Simulation summary

| Formula | Symmetry | Case | Theory | Remark | Photon energy at which absorption reaches 1 per μm [eV] |
|---|---|---|---|---|---|
| CaFe3Ti4O12 | No. 204 | gap: HSE06, wavelength: 589, thickness: 500 | r2SCAN+U with independent particles and HSE06's gap, where absorption reaches 1 per μm | 0.32 eV above the gap | 2.34 |
| Na2ZnNb(PO4)3 | No. 9 | gap: HSE06, wavelength: 589, thickness: 500 | r2SCAN with independent particles and HSE06's gap, where absorption reaches 1 per μm | - | 4.15 |
| ilmenite-type LiNbO3 | No. 148 | gap: HSE06, wavelength: 589, thickness: 500 | r2SCAN with independent particles and HSE06's gap, where absorption reaches 1 per μm | - | 5.53 |
| trirutile Cr2WO6 | - | gap: own, wavelength: 589, thickness: 500 | r2SCAN+U with independent particles and r2SCAN+U's gap, where absorption reaches 1 per μm | by direct transitions alone, 0.62 eV above the indirect gap | 2.40 |
| Ba3Ga2O6 | No. 139 | gap: HSE06, wavelength: 589, thickness: 500 | r2SCAN with independent particles and HSE06's gap, where absorption reaches 1 per μm | by direct transitions alone, 0.53 eV above the indirect gap | 2.98 |
| Cu2NiSiO5 | C2/m | gap: HSE06, wavelength: 589, thickness: 500 | r2SCAN+U with independent particles and HSE06's gap, where absorption reaches 1 per μm | by direct transitions alone, 0.06 eV above the indirect gap | 3.60 |
| Ba2HfS4 | No. 139 | gap: G0W0, wavelength: 589, thickness: 500 | r2SCAN with independent particles and G0W0's gap, where absorption reaches 1 per μm | by direct transitions alone, 0.32 eV above the indirect gap | 2.39 |
| CaSiP2 | No. 92 | gap: HSE06, wavelength: 589, thickness: 500 | r2SCAN with independent particles and HSE06's gap, where absorption reaches 1 per μm | 0.59 eV above the gap | 2.31 |
| Ba8LaCr7F40 | No. 1 | gap: own, wavelength: 589, thickness: 500 | r2SCAN+U with independent particles and r2SCAN+U's gap, where absorption reaches 1 per μm | by direct transitions alone, 1.23 eV above the indirect gap | 5.04 |
| O3-NaCrO2 | - | gap: own, wavelength: 589, thickness: 500 | r2SCAN+U with independent particles and r2SCAN+U's gap, where absorption reaches 1 per μm | by direct transitions alone, 0.30 eV above the indirect gap | 3.65 |
| Ba4TiAs4 | No. 218 | gap: HSE06, wavelength: 589, thickness: 500 | r2SCAN+rVV10 with independent particles and HSE06's gap, where absorption reaches 1 per μm | - | 1.64 |